{"formula": "orthorhombic Mg2Sr2Ba", "sg": "Cmcm, No. 63", "xc": "r²SCAN", "states at Fermi level [per eV per atom]": 0.64, "unenhanced Sommerfeld coefficient [mJ/(mol K²)]": 7.55}